First-principles data

formula, symmetry, system, theory, result
ordered Zr0.5Hf0.5Ru, #123, using the ZrTaRu2 cell parameters, WC, DOS near EF (about ±0.2 eV) 0.355 states/eV per atom; average Fermi velocity 5.025 10⁵ m/s
SnTeHBr, R3m, -, rVV10, DOS near EF (about ±0.2 eV) 0.392 states/eV per atom; average Fermi velocity 6.425 10⁵ m/s
Ni5SbTe2, #139, -, DFT-HSE06, DOS near EF (about ±0.2 eV) 0.377 states/eV per atom
LaYPd2, #225, using the LaYAg2 cell parameters, WC, DOS near EF (about ±0.2 eV) 0.752 states/eV per atom; average Fermi velocity 5.324 10⁵ m/s
V5RhZn2, #115, -, DFT-HSE06, DOS near EF (about ±0.2 eV) 0.704 states/eV per atom
Nb4C2SeSTe2, Cm, "+1.5% biaxial strain in the (100) plane, other dimensions held", DFT (LDA), DOS near EF (about ±0.2 eV) 0.195 states/eV per atom
Pd5Ni, P4/mmm, -, DFT-PBEsol, DOS near EF (about ±0.2 eV) 1.745 states/eV per atom; degree of spin polarisation around EF -34.26 %; Hill-averaged shear modulus GH 68.22 GPa; E_VRH 184.2 GPa; elastic stiffness constant C11 315.2 GPa; elastic stiffness constant C12 123.1 GPa
ZrPt2SSe5, P3m1, "+2.25% uniaxial strain along [0001], other dimensions held", rVV10, DOS near EF (about ±0.2 eV) 0.127 states/eV per atom; energy relative to the unstrained structure 1.330 meV atom⁻¹; uniaxial tensile stress (negative in compression) 0.803 GPa
MgTiAu2, #194, -, vdW-DF, DOS near EF (about ±0.2 eV) 0.592 states/eV per atom
AgCd2Ga, #160, -, optB88-vdW, DOS near EF (about ±0.2 eV) 0.315 states/eV per atom; average Fermi velocity 9.481 10⁵ m/s
1T-VSe2, #164, -1.6% isotropic strain within the (0001) plane, SCAN, DOS near EF (about ±0.2 eV) 0.503 states/eV per atom; average Fermi velocity 1.950 10⁵ m/s; degree of spin polarisation around EF 74.61 %; max. atomic spin moment ms 1.325 μB
CuIn, #194, -, r²SCAN+D3(BJ), DOS near EF (about ±0.2 eV) 0.426 states/eV per atom; average Fermi velocity 10.43 10⁵ m/s